Calculations on a Se_O center (6-fold site) in Na6O9S2 (I4/mmm, tetragonal) (sublattice concentration 1/18) with mTASK yield a computed widest gap near the Fermi level of 6.401 eV and a computed gap between filled and empty levels of 6.401 eV. With PBEsol, we obtain for YNi4Ga2Al (R-3m) an energy of formation of -0.53 eV per atom. With r2SCAN, we obtain for ZnTiO3 (zinc metatitanate) (P-1, triclinic) a volume of 14.1 Å³ per atom. Calculations on LaLuO2Te (I4mm, tetragonal) with PBEsol yield an elastic constant C44 of 12.30 GPa and a Poisson's ratio (Hill average) of 0.331. With SevenNet-l3i5 (machine-learned potential), we obtain for Ruddlesden-Popper Sr2SnO4 (I4/mmm) a volume of 15.4 Å³ per atom. With r2SCAN+SOC, we obtain for Ge3ScSi3Y (C2/m, monoclinic) (remark: doubtful: it includes the strain energy of another functional's geometry) an energy of mixing from Y2Si3Ge3 and Sc2Si3Ge3 in the C2/m structure of 17.53 meV/atom. With LDA, we obtain for a (11-20)-oriented Co3IrNi surface (R3m, rhombohedral) (7.7 Å slab) (remark: doubtful: it includes the strain energy of another functional's geometry) a surface energy of 3.24 J/m². Calculations on a (111)-oriented Ir3Rh surface (Pm-3m, cubic) (17.6 Å slab) with PBEsol yield a surface energy of 2.63 J/m². Calculations on a Ge_Ga center in F6GaNi (R-3, rhombohedral) (sublattice concentration 1/4) with PBEsol yield a lattice constant a of 4.900 Å, a lattice constant c of 13.04 Å, a mean distance from the doped site to its 6 nearest neighbours of 1.814 Å and a change in volume per atom of 1.043 %. With PBEsol, we obtain for a neutral As_Si center in As3SiTi2 (P-4m2, tetragonal) (calculated in a cell of 48 atoms) a density of states within about 0.4 eV of the Fermi level of 0.337 states/eV per atom. Calculations on H2SSr2 (P-3m1, trigonal) with SOGGA11-X yield a computed band gap of 4.60 eV. Calculations on AgCo2Ru (P3m1, trigonal) with r2SCAN yield a density of states within about 0.4 eV of the Fermi level of 0.844 states/eV per atom, a spin polarisation near the Fermi level of -26.10 % and a largest spin moment on one atom of 1.916 μB. Calculations on a (10-10)-oriented AgAl3Ge2Sc3 surface (P-62m, hexagonal) (11.7 Å slab) with PBEsol yield a density of states within about 0.2 eV of the Fermi level of 0.524 states/eV per atom. Calculations on a (101)-oriented Ni5Ru4V4 surface (I4/m, tetragonal) (10.4 Å slab) with r2SCAN yield a surface energy of 2.78 J/m². With PBEsol+D3(BJ), we obtain for the (11-20) surface of Na3LaCl6 (R-3) (7.0 Å film) a computed smallest direct gap of 4.397 eV. With r2SCAN+rVV10, we obtain for a (110)-oriented La5NS4 surface (I4/mmm, tetragonal) (11.5 Å slab) a density of states within about 0.2 eV of the Fermi level of 0.475 states/eV per atom.